{"compound": "CoMg2O4", "space_group": "P4122", "method": "r2SCAN+U", "remark": "without LO-TO splitting", "top optical phonon [cm⁻¹]": 700}